Computed values

1. adsorbate-free Ru (0001) facet, C atom (in C4H12N2Ti; bonded to 3 H and N; one of 4 alike) of the adsorbed product of the step Ti(NMe2)3* → Ti(NMe2)2* + NMe2* (earlier: Ti(NMe2)4 dissociates at its bond to NMe2), coverage 0.99 per nm²: RPBE ΔSCF on r²SCAN+rVV10 geometries (remark: its lab check passed, but had no case like this; the product may have lower forms) core-level C 1s binding energy (from the Fermi level, calibrated to one measured line) 285.35 eV
2. silanol-terminated SiO$_{2}$ (α-cristobalite, (101) face) with 4.9 single ≡Si–OH sites per nm², C atom (in C13H17HfO; bonded to 3 H and O) of the adsorbed product of the step O-H* + Hf(MeCp)2Me(OMe) → O-Hf(MeCp)2(OMe)* + CH4, coverage 0.61 per nm²: r²SCAN ΔSCF on r²SCAN+rVV10 geometries (remark: its lab check passed, but had no case like this; the product may have lower forms) core-level C 1s binding energy (from the vacuum level of the adsorbate-free surface, calibrated to one measured line) 292.00 eV
3. bare TiSi$_{2}$ (001) substrate (C54 phase), C atom (bonded to 2 H, O and C) of intact adsorbed EtOH, coverage 0.64 per nm²: RPBE ΔSCF on r²SCAN+rVV10 geometries (remark: its lab check passed, but had no case like this; the thin slab distorts; the surface is metastable, as it has a lower form) core-level C 1s binding energy (from the Fermi level, calibrated to one measured line) 287.37 eV
4. adsorbate-free Rh (111) facet, C atom (in C6H18N3Sn; bonded to 3 H and N; one of 6 alike) of reacted Sn(NMe2)4 (split into C6H18N3Sn (on Rh) and C2H6N (on Rh)), coverage 1.01 per nm²: RPBE ΔSCF on r²SCAN+rVV10 geometries (remark: its lab check passed, but had no case like this; other products may be lower) core-level C 1s binding energy (from the Fermi level, calibrated to one measured line) 285.14 eV